{"formula": "CH₃CHC adsorbate on Ir(100)", "xc": "rev-vdW-DF2", "shortest C-Ir distance (adsorbate C, surface Ir) [Å]": 2.15, "longest C-C bond length in the adsorbate [Å]": 1.50, "internal C-H bond length of the adsorbate [Å]": 1.10}